{"formula": "Bi3 Sb1 Te6", "sg": "R-3m, no. 166", "case": "I incorporated on the Te sublattice, an ordered alloy, on the 3a site with 6 Bi neighbours at a mean 3.26 Å", "xc": "r2SCAN+rVV10", "net atomic charge of I from Bader analysis, defect charge state +1 [e]": -0.51}
{"formula": "zinc-blende CdS", "sg": "F-43m", "case": "I on S's site", "xc": "r2SCAN", "net atomic charge of I from Bader analysis, defect charge state +1 [e]": -0.43}